Simulation summary

Calculations on sodium- and scandium-codoped wurtzite ZnO, with 4.17% and 4.17% of cation sites occupied, respectively (σ = 0, monodomain, single SQS configuration, Zn44Na2Sc2O48) with r²SCAN (remark: not checked against measurements) yield a C11 of 199 GPa, a C12 of 123 GPa, a C13 of 109 GPa, a C33 of 193 GPa and a C44 of 37 GPa.